{"formula": "Bi2Te3", "sg": "C2/m", "xc": "r2SCAN+D3(BJ)", "minimum pair distance r_min around Bi sites [angstrom]": 2.941}